zinc metagermanate (ZnGeO3) (space group Pnma), Pd substitutional on Ge, 1 of 8 replaced
functional: DFT-r2SCAN
energy of substitution: 4.14 eV